Simulation summary

| crystal | symmetry | case | theory | computed Eg (direct) [eV] |
|---|---|---|---|---|
| Hg₂ZnTe₃ | C2, monoclinic | +1% [001] uniaxial strain | PBE0@PBE | 1.766 |